β-N4Si3 [P63/m], O_{i}–O_{i} complex, net spin 0 μB at charge 0 and 1 μB at charge -1, in a metastable form at charge -1 by DD-r²SCAN (remark: a lower electronic state was found; such barriers missed their lab check, and real ones can be far lower) => classical barrier for hole capture at charge state -1 (configuration-coordinate diagram) 0.46 eV, hole capture barrier from Marcus theory (initial charge state -1) 0.23 eV
binding of C2O4²⁻ to [Pd(C2O4)(H2O)2] in water to give [Pd(C2O4)2]²⁻ and 2 H2O, ligand, in any protonation state: oxalate by LC-ωPBE-D3(BJ)/SMD//B3LYP-D4 with no outer waters (remark: the same calculation in ωB97M-V/SMD missed its lab check; the method's mean absolute error on like measurements is 10.4 log units) => log10 of the stability constant at 25 °C 16.4
amorphous In-Zn oxide (In:Zn = 1:5), Zn atom (with a share of the trapped electrons; neighbours O at 1.97, 2.00 and 2.07 Å; nearest metal Zn at 2.51 Å; 1.81 Å from the defect) at an O vacancy (charge 0; the missing O was bonded to 4 Zn; nearest metals Zn at 1.6 Å, Zn at 1.8 Å, Zn at 1.8 Å, Zn at 2.2 Å and Zn at 2.7 Å) by HSE06 on r²SCAN geometries (remark: such values missed their lab check; a learned potential made the glass; it may ionize in a larger cell) => ⁶⁷Zn quadrupolar coupling constant C_Q 9.9 MHz, EFG tensor asymmetry 0.68
elementary step CH3C* + * → CH2C* + H* on Ni2Al3(10-11) with Al termination by harmonic transition-state theory on rev-vdW-DF2 (remark: this method missed its lab check on barriers) => log10 of the forward rate constant in s⁻¹ at 200 °C 0.2, log10 of the forward rate constant in s⁻¹ at 300 °C 2.4, log10 of the forward rate constant in s⁻¹ at 400 °C 3.9, log10 of the reverse rate constant in s⁻¹ at 300 °C, per site at unit coverages 4.6
zinc-doped AlSb (F-43m) with a dopant concentration of 2.7×10²⁰ atoms/cm³ (1.56% of the aluminum replaced), periodic array of neutral dopants, at the undoped r2SCAN+rVV10 lattice, no spin-orbit coupling by TASK on r²SCAN geometries (remark: not checked against measurements) => E_VBM − E_F 0.112 eV, E_CBM − E_F 2.155 eV
hydroxylated α-cristobalite SiO2(101) (single silanols, 4.9 OH/nm²), reaction Al-O-H* + InMe3 → Al-O-InMe2* + CH4 (next cycle's ligand exchange; following O-H* + AlMe3 → O-AlMe2* + CH4 and then O-AlMe2* + H2O → O-AlMe(OH)* + CH4 and then O-AlMe(OH)* + H2O → O-Al(OH)2* + CH4; the grafted Al is bonded to one O and one OH of the surface), 1.63 nm² cell by transition-state theory on RPBE//r²SCAN+rVV10 (remark: r2SCAN+rVV10 missed its lab check on barriers; the reference surface relaxed to a lower form; the starting fragment isn't quite the equation's) => base-10 log of the elementary-step rate constant, in s⁻¹, from the adsorbed initial state at 100 °C 8.1, base-10 log of the elementary-step rate constant, in s⁻¹, from the adsorbed initial state at 200 °C 9.1, base-10 log of the elementary-step rate constant, in s⁻¹, from the adsorbed initial state at 300 °C 9.8, base-10 log of the elementary-step rate constant, in s⁻¹, from the adsorbed initial state at 400 °C 10.2
Mg+Sn co-substituted rocksalt GaN (cation-site fractions: 4.17% Mg, 4.17% Sn), stress-free, one quasi-random Ga44Mg2Sn2N48 cell by HSE06 on r²SCAN+rVV10 geometries (remark: this method missed its lab check) => calculated band gap (counting any defect levels) 1.84 eV
Ge(100)-(2×1), with one OH and one H on each dimer, and every OH on the same side of the row, etch step (*Ge)2(*GeH)Ge(OH) + H2O(g) + H2O(g) → (*Ge)2Ge(OH)2 + *GeH2 + H2O(g) (H2O breaking the Ge-Ge dimer bond, with a second H2O as the proton's relay), at the Ge that starts bonded to O at 1.80, Ge at 2.44, Ge at 2.45 and Ge at 2.51 Å, whose 2.51 Å bond breaks, 1.28 nm² cell by r²SCAN+rVV10 (remark: not checked against measurements) => E_coads (both molecules before reaction, negative when bound) -1.43 eV, E_rxn (non-interacting products minus non-interacting reactants) -0.19 eV, energy change on forming the adsorbed products from the separated reactants -0.80 eV, desorption energy of the gas-phase product 0.61 eV
net deposition reaction of MoSi2(s) from Mo(N(CH3)2)4(g) and 4 Si2Cl6(g), releasing 6 SiCl4(g), 4 CH3NCH2(g) and 2 H2(g) by RPBE//rev-vdW-DF2 (remark: this method missed its lab check, putting depositions too far uphill) => electronic reaction energy ΔE_r 0.49 eV, free energy change of the reaction at 200 °C, 1 bar of each gas -4.71 eV, free energy change of the reaction at 300 °C, 1 bar of each gas -5.62 eV, free energy change of the reaction at 400 °C, 1 bar of each gas -6.53 eV
gaseous AsCl2(hmds), name: (bis(trimethylsilyl)amino)dichloroarsine by ωB97X-D3(BJ) => centre-to-ligand As–Cl distance 2.195 Å, As–N distance 1.796 Å, θ(Cl–As–Cl) 97 °, smallest Cl–As–N bond angle 101 °, ∠(Cl–As–N)_max 102 °
a-GeSe2, one triplet O2 molecule, at one cell's bottleneck, in a ring of 10 Ge and 10 Se atoms, centred 2.5 Å from the nearest atom of the undisturbed glass, closest contact O to Se 2.89 Å, at the transition state by r²SCAN+rVV10 (remark: a learned potential made the glass; the search can miss sites where the gas takes an electron or reacts; the top is approximate, as no saddle converged) => atoms-in-molecules (AIM) net molecular charge -0.09 e, fraction of the free-molecule spin retained on the molecule 0.97, molecular bond length d 1.230 Å, greatest distance moved by any atom of the glass 0.47 Å, glass strain energy 0.22 eV
the reactant complex of the gas-phase ligand exchange RhF6 + Ga(CH3)3 → Rh(CH3)F5 + Ga(CH3)2F, quartet by ωB97X-D3(BJ) => ΔS(298 K, 1 bar) relative to separated reactants -134.0 J/(mol K), d(F–Ga) of the additional bond between the reactants 2.11 Å, bond order (Mayer) of the additional F···Ga bonding interaction between the reactants 0.27, net charge of the first reactant fragment from Hirshfeld population analysis -0.36 e, sum of atomic spin populations over the first reactant 2.01
Pb adatom on freestanding 1H-MoS2 (monolayer) with one Mo atom substituted by Re, where it lands by r²SCAN+rVV10 (remark: this method missed its lab check) => distance of the atom from the monolayer mid-plane 4.15 Å
rutile MgF2 [P42/mnm], interstitial Ag, with the pure elements as reservoirs by rev-vdW-DF2 with HSE06 band edges (remark: a lower state may be missing; the guest may have taken a host atom's site; not checked against measurements) => formation energy for E_F in the middle of the band gap 4.38 eV, most stable charge state with the Fermi level at midgap 1 e
clean (-111)-oriented monoclinic HfO2 surface, Si atom (bonded to 3 H and N, and to O of the surface) of intact adsorbed SiH3(NiPr2), coverage 0.76 per nm² by HSE06 ΔSCF on r²SCAN+rVV10 geometries (remark: its lab check passed, but had no case like this; at best metastable, as a reacted form is lower) => Si 2p3/2 binding energy (referenced to the vacuum level of the adsorbate-free surface, calibrated to one measured line) 105.78 eV
the reaction IrCp(CO)2* → IrCp(CO)* + CO* on Ir(111) precovered with 5.6 CO per nm², 1.61 nm² cell by optB88-vdW//rev-vdW-DF2 (remark: the same calculation in rev-vdW-DF2 missed its lab check on clean surfaces' barriers; an adsorbate's ring lies on the surface, and has nearly left its metal) => intrinsic activation energy of the surface step, from the adsorbed reactant 0.18 eV